## hydroxylated α-cristobalite SiO2(101) (single silanols, 4.9 OH/nm²), reaction O-InMe2* + H → O-InMe* + CH4 (ligand's removal by a hydrogen atom; following O-H* + InMe3 → O-InMe2* + CH4; the grafted In is bonded to one O and one OH of the surface), lateral cell size 1.63 nm²
HSE06-D3(BJ)//r2SCAN+rVV10 results
remark: not checked against measurements; a lower path may exist; an electron probably moves, or a bond changes, on adsorption; the surface has already gained unpaired spins
activation energy E_a measured from the adsorbed state: 0.15 eV